Simulation summary

U2OsC2 (space group I4/mmm) by r²SCAN => calculated density 15.24 g/cm³, ΔE vs. competing phases -51 meV/atom, E_coh per atom 7.14 eV per atom, density of states at the Fermi level 0.41 per eV per atom
Cs2Li2TiO4 (space group P-1) by r2SCAN, at 300 K with vibrations => phonon-corrected volume V at room temperature from the r2SCAN meta-GGA 17.46 Å³ per atom
SnW2O8 (space group C2/c) by BSE on r2SCAN => O K-edge linear dichroism 1.65 Mb, BSE depth of the lowest-energy O K-edge XAS peak below the CBM 0.6 eV
BaCu₂Al₃ (space group No. 191) by r²SCAN => shear elastic modulus 47 GPa, E 117 GPa
Hf₂Pd₂Au (space group No. 63) by r²SCAN => K0 163 GPa
Hf2CBi (space group R-3m) by r²SCAN => lowest principal value of ρe-ph at room temperature from the r2SCAN functional 19.46 μΩ·cm, resistivity anisotropy ρ_max/ρ_min (r2SCAN) 4.85, resistivity due to phonon scattering at 77 K, calculated with Ziman's formula 5.52 μΩ·cm, phonon-limited (1/ρ)(dρ/dT) at room temperature from r2SCAN 0.353 % per K, Drude relaxation time at room temperature (r2SCAN) 5.7 fs, plasma energy ħω_p (r2SCAN) 5.72 eV
Y₅CuTe₄ (space group No. 12), temperature: 300 by r2SCAN+rVV10 => τ_4ph⁻¹/τ_tot⁻¹ for heat-carrying modes (r2SCAN-BTE, T = 300 K) 9.9 %, phonon mean-free-path at a normalised accumulated thermal conductivity of 0.5 at room temperature (Peierls–Boltzmann equation, r²SCAN) 24.7 nm
Si₂S₃ (space group No. 62) by r2SCAN+rVV10 => magnetic moment per atom 0.00 μB/atom
Ta₅V (space group No. 65) by PBEsol => atomic volume 17.0 Å³ per atom
FePt₂(001) surface (space group No. 139) by r²SCAN => vacuum work function 5.08 eV
CaGa₂O₄ (calcium gallate) (space group No. 33) by r2SCANh (remark: without LO-TO splitting) => top zone-centre optical mode 779 cm-1
DyIr6B4 (space group P6/mmm) by r²SCAN => E_form -0.54 eV per atom
CuPt-ordered GaAlAs₂, temperature: 300 by Boltzmann equation in PET-MAD, on a structure that the potential relaxed and DFT didn't => isotropic average of the lattice thermal conductivity κl at room temperature from MLP-based BTE calculations 40.06 W/(m K), κL along the highest-κL direction (BTE, MLIP, 300 K) 42.47 W/(m K), smallest principal value of the MLIP-based BTE lattice thermal conductivity tensor at room temperature 35.25 W/(m K), anisotropy factor κ_lat(max)/κ_lat(min) at room temperature from the BTE with MLIP force constants 1.20, mean lattice contribution to the thermal conductivity at room temperature with all elements monoisotopic (Boltzmann equation, machine-learnt potential) 40.77 W/(m K), average fractional linewidth Γ/ω at room temperature from the phonon BTE with an ML potential 0.35 %; vs expt.: Al0.5Ga0.5As (alloy, F-43m): thermal conductivity = 11 W/(m K) (alloy)
walstromite (BaCa₂Si₃O₉) by the Bethe-Salpeter equation (on r2SCAN's bands) => lowest singlet exciton binding energy from the Bethe–Salpeter equation 0.693 eV, singlet–triplet exchange splitting of the lowest exciton 79.3 meV, splitting between the lowest singlet and the first non-dark singlet 0.000 meV, first bright exciton energy above S1 570 meV
SbTe (space group No. 225) by r2SCAN+rVV10 => E_form 0.03 eV per atom
AsTeSe (space group C2/m), (20-1) surface by r2SCAN+rVV10 => surface energy per unit area 0.18 J/m²